Formula	Symmetry	Method	Remark	Result
monoclinic BiAsTe<sub>3</sub>	P2<sub>1</sub>/m, No. 11	HSE06 + spin-orbit coupling	-	intrinsic carrier concentration n<sub>i</sub> at T = 300 K 1.8e+16 cm^-3; intrinsic carrier concentration n<sub>i</sub> at T = 600 K 2.8e+18 cm^-3; intrinsic carrier concentration n<sub>i</sub> at T = 900 K 2.1e+19 cm^-3
TaNiP	Pnma	HSE06 + spin-orbit coupling	-	intrinsic carrier concentration n<sub>i</sub> at T = 300 K 1.3e+20 cm^-3; intrinsic carrier concentration n<sub>i</sub> at T = 600 K 2.1e+20 cm^-3; intrinsic carrier concentration n<sub>i</sub> at T = 900 K 3.6e+20 cm^-3
orthorhombic Bi2Se3	Pnma	HSE06 + spin-orbit coupling	-	intrinsic carrier concentration n<sub>i</sub> at T = 600 K 1.1e+16 cm^-3; intrinsic carrier concentration n<sub>i</sub> at T = 900 K 5.3e+17 cm^-3
monoclinic MgSb<sub>4</sub>Se<sub>7</sub>	C2/m, No. 12	r2SCAN + spin-orbit coupling	The undoped crystal's own electrons and holes change the coefficient by 10 μV/K or more up to 10¹⁸ per cm³ at 600 K and up to 10¹⁹ at 900 K, and the second set's often at heavier doping and lower temperature too. Those values, of which some even have their sign reversed, hang on the gap, and on giving electrons and holes the same relaxation time. r2SCAN usually makes a gap too narrow. HSE06 gives these bands a gap of 0.58 eV	intrinsic carrier concentration n<sub>i</sub> at T = 300 K 1.2e+15 cm^-3; intrinsic carrier concentration n<sub>i</sub> at T = 600 K 4.3e+17 cm^-3; intrinsic carrier concentration n<sub>i</sub> at T = 900 K 4.6e+18 cm^-3
Na2AuBi	Cmcm	HSE06 + spin-orbit coupling	-	intrinsic carrier concentration n<sub>i</sub> at T = 300 K 7.9e+15 cm^-3; intrinsic carrier concentration n<sub>i</sub> at T = 600 K 1.1e+18 cm^-3; intrinsic carrier concentration n<sub>i</sub> at T = 900 K 7.7e+18 cm^-3
monoclinic ordered AgAlTe<sub>0.5</sub>Se<sub>1.5</sub>	C2, No. 5	r2SCAN + spin-orbit coupling	-	intrinsic carrier concentration n<sub>i</sub> at T = 900 K 1.5e+15 cm^-3
orthorhombic YIrGe<sub>2</sub>	Immm, No. 71	r2SCAN + spin-orbit coupling	The undoped crystal's own electrons and holes change the coefficient by 10 μV/K or more up to 10²¹ per cm³ at 300 K, up to 10²¹ at 600 K and up to 10²¹ at 900 K, and the second set's often at heavier doping and lower temperature too. Those values, of which some even have their sign reversed, hang on the overlap, and on giving electrons and holes the same relaxation time. HSE06 gives these bands no gap	intrinsic carrier concentration n<sub>i</sub> at T = 300 K 4.3e+21 cm^-3; intrinsic carrier concentration n<sub>i</sub> at T = 600 K 4.2e+21 cm^-3; intrinsic carrier concentration n<sub>i</sub> at T = 900 K 4.3e+21 cm^-3
fcc lanthanum(III) hydride	-	r2SCAN + spin-orbit coupling	The undoped crystal's own electrons and holes change the coefficient by 10 μV/K or more up to 10¹⁸ per cm³ at 300 K, up to 10¹⁹ at 600 K and up to 10²⁰ at 900 K, and the second set's often at heavier doping and lower temperature too. Those values hang on the gap, and on giving electrons and holes the same relaxation time. r2SCAN usually makes a gap too narrow. HSE06 gives these bands a gap of 0.21 eV	intrinsic carrier concentration n<sub>i</sub> at T = 300 K 1.9e+18 cm^-3; intrinsic carrier concentration n<sub>i</sub> at T = 600 K 1.3e+19 cm^-3; intrinsic carrier concentration n<sub>i</sub> at T = 900 K 3.5e+19 cm^-3
4H-germanium	-	HSE06 + spin-orbit coupling	-	intrinsic carrier concentration n<sub>i</sub> at T = 300 K 1e+14 cm^-3; intrinsic carrier concentration n<sub>i</sub> at T = 600 K 7.1e+16 cm^-3; intrinsic carrier concentration n<sub>i</sub> at T = 900 K 1e+18 cm^-3
triclinic Ag<sub>9</sub>BS<sub>6</sub>	P1, No. 1	r2SCAN + spin-orbit coupling	The undoped crystal's own electrons and holes change the coefficient by 10 μV/K or more up to 10¹⁸ per cm³ at 600 K and up to 10¹⁹ at 900 K, and the second set's often at heavier doping and lower temperature too. Those values, of which some even have their sign reversed, hang on the gap, and on giving electrons and holes the same relaxation time. r2SCAN usually makes a gap too narrow. HSE06 gives these bands a gap of 1.17 eV	intrinsic carrier concentration n<sub>i</sub> at T = 600 K 1.1e+17 cm^-3; intrinsic carrier concentration n<sub>i</sub> at T = 900 K 1.7e+18 cm^-3
hexagonal KSnAs	P6<sub>3</sub>mc, No. 186	HSE06 + spin-orbit coupling	-	intrinsic carrier concentration n<sub>i</sub> at T = 600 K 3e+15 cm^-3; intrinsic carrier concentration n<sub>i</sub> at T = 900 K 1.3e+17 cm^-3
monoclinic SrAg<sub>2</sub>GeSe<sub>2</sub>S<sub>2</sub>	C2, No. 5	r2SCAN + spin-orbit coupling	The undoped crystal's own electrons and holes change the coefficient by 10 μV/K or more up to 10¹⁸ per cm³ at 900 K, and the second set's often at heavier doping and lower temperature too. Those values hang on the gap, and on giving electrons and holes the same relaxation time. r2SCAN usually makes a gap too narrow. HSE06 gives these bands a gap of 1.09 eV	intrinsic carrier concentration n<sub>i</sub> at T = 300 K 5.2e+13 cm^-3; intrinsic carrier concentration n<sub>i</sub> at T = 600 K 5.9e+16 cm^-3; intrinsic carrier concentration n<sub>i</sub> at T = 900 K 8.8e+17 cm^-3
monoclinic Sb<sub>2</sub>Te<sub>5</sub>	C2/m, No. 12	r2SCAN + spin-orbit coupling	The undoped crystal's own electrons and holes change the coefficient by 10 μV/K or more up to 10¹⁹ per cm³ at 600 K and up to 10¹⁹ at 900 K, and the second set's often at heavier doping and lower temperature too. Those values, of which some even have their sign reversed, hang on the gap, and on giving electrons and holes the same relaxation time. r2SCAN usually makes a gap too narrow. HSE06 gives these bands a gap of 0.49 eV	intrinsic carrier concentration n<sub>i</sub> at T = 300 K 2.1e+16 cm^-3; intrinsic carrier concentration n<sub>i</sub> at T = 600 K 1.4e+18 cm^-3; intrinsic carrier concentration n<sub>i</sub> at T = 900 K 8.3e+18 cm^-3
monoclinic PdSiSe<sub>3</sub>	C2/m, No. 12	r2SCAN + spin-orbit coupling	The undoped crystal's own electrons and holes change the coefficient by 10 μV/K or more up to 10¹⁸ per cm³ at 900 K, and the second set's often at heavier doping and lower temperature too. Those values hang on the gap, and on giving electrons and holes the same relaxation time. r2SCAN usually makes a gap too narrow. HSE06 gives these bands a gap of 1.82 eV	intrinsic carrier concentration n<sub>i</sub> at T = 600 K 2.5e+15 cm^-3; intrinsic carrier concentration n<sub>i</sub> at T = 900 K 2.4e+17 cm^-3
LiSmGe	P-62m	r2SCAN + spin-orbit coupling	The undoped crystal's own electrons and holes change the coefficient by 10 μV/K or more up to 10²⁰ per cm³ at 300 K, up to 10²⁰ at 600 K and up to 10²¹ at 900 K, and the second set's often at heavier doping and lower temperature too. Those values, of which some even have their sign reversed, hang on the overlap, and on giving electrons and holes the same relaxation time. r2SCAN can close a real gap. In the DFT code and without spin-orbit coupling, HSE06 gives these bands no gap	intrinsic carrier concentration n<sub>i</sub> at T = 300 K 1.7e+19 cm^-3; intrinsic carrier concentration n<sub>i</sub> at T = 600 K 5.2e+19 cm^-3; intrinsic carrier concentration n<sub>i</sub> at T = 900 K 1.1e+20 cm^-3
orthorhombic ordered Hg<sub>0.25</sub>Cd<sub>0.75</sub>S	Pmn2<sub>1</sub>, No. 31	r2SCAN + spin-orbit coupling	-	intrinsic carrier concentration n<sub>i</sub> at T = 900 K 2.6e+16 cm^-3